{"compound": "rhombohedral ZrHf2Sc", "space_group": "#160", "method": "r2SCAN meta-GGA", "Sc 3d projected DOS at the Fermi level (states/eV per Sc atom)": 1.12, "Hf 5d projected DOS at the Fermi level (states/eV per Hf atom)": 1.08, "Zr 4d projected DOS at the Fermi level (states/eV per Zr atom)": 0.96}
{"compound": "orthorhombic SnAu2La2", "space_group": "#71", "method": "r2SCAN meta-GGA", "La 5d projected DOS at the Fermi level (states/eV per La atom)": 1.30, "La 4f projected DOS at the Fermi level (states/eV per La atom)": 0.11, "Au 5d projected DOS at the Fermi level (states/eV per Au atom)": 0.062, "Sn 5s projected DOS at the Fermi level (states/eV per Sn atom)": 0.054, "Sn 5p projected DOS at the Fermi level (states/eV per Sn atom)": 0.33}
{"compound": "monoclinic Mo10Ta", "space_group": "#12", "method": "r2SCAN meta-GGA", "Ta 5d projected DOS at the Fermi level (states/eV per Ta atom)": 0.33, "Mo 4d projected DOS at the Fermi level (states/eV per Mo atom)": 0.41}
{"compound": "monoclinic Ba2C2At", "space_group": "#15", "method": "r²SCAN+rVV10", "Ba 5d projected DOS at the Fermi level (states/eV per Ba atom)": 0.96, "C 2p projected DOS at the Fermi level (states/eV per C atom)": 0.30, "At 6p projected DOS at the Fermi level (states/eV per At atom)": 0.046}